{"formula": "TaSi2 (tantalum disilicide)", "sg": "P3212", "case": "Sn dopant on a Ta site, substituted fraction x = 1/9", "xc": "GGA-PBEsol", "substitution energy [eV]": 5.06}
{"formula": "SnPt2Se6", "case": "In substituting for Sn in a sheet, 1 in 4", "xc": "MACE-MPA-0 (machine-learned potential)", "substitution energy [eV]": -0.06}
{"formula": "Mg2NiCu", "sg": "Fm-3m", "case": "Au substituting for Cu, 1 in 8", "xc": "SCAN+rVV10", "remark": "doubtful: it includes the strain energy of another functional's geometry", "substitution energy [eV]": -1.29}
{"formula": "TlBr2I", "sg": "P63/mmc", "case": "Cl dopant on an I site, substituted fraction x = 1/8", "xc": "DFT-LDA", "substitution energy [eV]": 0.08}
{"formula": "ordered In0.875Al0.125Sb", "sg": "P1", "case": "Pb dopant on an In site (site 7 of 7), substituted fraction x = 1/14", "xc": "optB86b-vdW", "remark": "doubtful: it includes the strain energy of another functional's geometry", "substitution energy [eV]": 0.65}
{"formula": "MgWPt2", "sg": "P4/mmm", "case": "Cd dopant on a Mg site, substituted fraction x = 1/8", "xc": "r2SCAN-L", "remark": "doubtful: it includes the strain energy of another functional's geometry", "substitution energy [eV]": 0.79}
{"formula": "CaSc4Se5", "sg": "C2/m", "case": "Hf substituting for Sc (site 1 of 2), 1 in 12", "xc": "HSE06 hybrid DFT", "substitution energy [eV]": 1.72}
{"formula": "ScGaAlN3", "sg": "P63mc", "case": "C dopant on a N site (next to 3 Al and 1 Sc), substituted fraction x = 1/18", "xc": "r2SCAN meta-GGA", "substitution energy [eV]": 3.97}
{"formula": "Cs2BaCd2Se4", "sg": "C2/m", "case": "S dopant on a Se site (3-fold site), substituted fraction x = 1/12", "xc": "AM05", "remark": "doubtful: it includes the strain energy of another functional's geometry", "substitution energy [eV]": 0.13}
{"formula": "CV2", "sg": "P-3m1", "case": "Ag dopant on a vanadium site, substituted fraction x = 1/18", "xc": "HSE06 hybrid DFT", "substitution energy [eV]": 3.95}
{"formula": "Ba3Hf2BiO9", "sg": "P-3", "case": "Eu substituting for Ba (site 2 of 2), 1 in 9", "xc": "HSE06 hybrid DFT", "remark": "doubtful: it includes the strain energy of another functional's geometry", "substitution energy [eV]": -0.23}
{"formula": "HHgOF", "sg": "P212121", "case": "N dopant on an O site, substituted fraction x = 1/8", "xc": "rVV10", "substitution energy [eV]": 3.70}
{"formula": "VIr3", "sg": "Pm-3m", "case": "W substituting for Ir, 1 in 24", "xc": "r2SCAN+SOC", "remark": "doubtful: it includes the strain energy of another functional's geometry", "substitution energy [eV]": 0.73}
{"formula": "ordered WSe0.5Te1.5", "sg": "P-3m1", "case": "P dopant on a Se site, substituted fraction x = 1/8", "xc": "DFT-LDA", "remark": "doubtful: it includes the strain energy of another functional's geometry", "substitution energy [eV]": 1.02}
{"formula": "Ca4Bi2O", "sg": "I4/mmm", "case": "Cl substituting for O, 1 in 5", "xc": "SevenNet-0 (machine-learned potential)", "substitution energy [eV]": 2.20}
{"formula": "ordered Zn0.25Cd0.75Se", "sg": "P-43m", "case": "In dopant on a Zn site, substituted fraction x = 1/4", "xc": "SevenNet-0+D3(BJ) (machine-learned potential)", "substitution energy [eV]": 0.07}
{"formula": "Ti4NbAl5", "sg": "Cm", "case": "Si dopant on an Al site (next to 6 Al, 2 Nb and 4 Ti), substituted fraction x = 1/15", "xc": "r2SCAN+rVV10", "remark": "doubtful: it includes the strain energy of another functional's geometry", "substitution energy [eV]": 0.03}
{"formula": "Zr3CAs", "sg": "Cmcm", "case": "Al dopant on an As site, substituted fraction x = 1/6", "xc": "GGA-PBEsol", "substitution energy [eV]": 2.45}
{"formula": "D022 titanium trialuminide", "sg": "I4/mmm", "case": "In dopant on a Ti site, substituted fraction x = 1/16", "xc": "PET-OMat-S (machine-learned potential)", "substitution energy [eV]": 2.79}
{"formula": "Zr2N2S", "sg": "P-3m1", "case": "O substituting for N, 1 in 12", "xc": "GGA-PBEsol", "remark": "doubtful", "substitution energy [eV]": -2.32}
{"formula": "La4PtSeS2", "sg": "P2/m", "case": "Br dopant on a S site (site 1 of 2), substituted fraction x = 1/8", "xc": "GGA-PBEsol", "substitution energy [eV]": 1.28}
{"formula": "W (tungsten)", "sg": "Pm-3n", "case": "substitutional Sn (14-fold site), substituted fraction x = 1/32", "xc": "MS0", "remark": "doubtful: it includes the strain energy of another functional's geometry", "substitution energy [eV]": 1.73}
{"formula": "Ag3NbS4", "sg": "P-43m", "case": "Cd dopant on an Ag site, substituted fraction x = 1/12", "xc": "WC", "substitution energy [eV]": 0.51}
{"formula": "In4GaAlSb6", "sg": "Pmm2", "case": "P dopant on a Sb site (site 1 of 6), substituted fraction x = 1/12", "xc": "r2SCAN meta-GGA", "remark": "doubtful", "substitution energy [eV]": 0.10}
{"formula": "MgZn5SSe5", "sg": "Cm", "case": "Ga dopant on a Zn site (site 1 of 5), substituted fraction x = 1/15", "xc": "GGA-PBEsol", "remark": "doubtful", "substitution energy [eV]": 1.27}
{"formula": "scrutinyite (lead dioxide)", "case": "Si dopant on a Pb site, substituted fraction x = 1/8", "xc": "r2SCAN meta-GGA", "substitution energy [eV]": -4.13}
{"formula": "GaAl3N2As2", "sg": "P3m1", "case": "Ge dopant on an As site (next to 4 Al), substituted fraction x = 1/8", "xc": "GGA-PBEsol", "substitution energy [eV]": 1.04}
{"formula": "NaCl-type indium phosphide", "case": "Al dopant on an In site, substituted fraction x = 1/16", "xc": "r2SCAN meta-GGA", "substitution energy [eV]": -0.35}
{"formula": "AuBiOS", "sg": "Cmme", "case": "Si dopant on a Bi site, substituted fraction x = 1/8", "xc": "HSE06 hybrid DFT", "substitution energy [eV]": -0.62}
{"formula": "ordered MgIn0.8Ga0.2", "sg": "P4/mmm", "case": "Cd dopant on an In site (site 2 of 2), substituted fraction x = 1/16", "xc": "DFT-LDA", "remark": "doubtful: it includes the strain energy of another functional's geometry", "substitution energy [eV]": -0.05}
{"formula": "fluorite-type purple plague", "case": "Re dopant on an Au site, substituted fraction x = 1/16", "xc": "r2SCAN+SOC", "remark": "doubtful", "substitution energy [eV]": 2.47}
{"formula": "YPt2Ge2", "sg": "Cmme", "case": "Zn dopant on a Ge site (4-fold site), substituted fraction x = 1/12", "xc": "r2SCAN meta-GGA", "substitution energy [eV]": -0.34}